Simulation summary

Within DD-RSH-CAM, Cu on Al's site in Al2SbAs (P-4m2) (an ordered alloy) is found to have a minimum Cu–As interatomic distance in charge state 0 of 2.41 Å, a displacement of Cu from the lattice site in charge state 0 of 0.19 Å, a minimum Cu–As interatomic distance in charge state -1 of 2.43 Å, a displacement of Cu from the lattice site in charge state -1 of 0.12 Å, a minimum Cu–As interatomic distance in charge state -2 of 2.43 Å and a displacement of Cu from the lattice site in charge state -2 of 0.09 Å.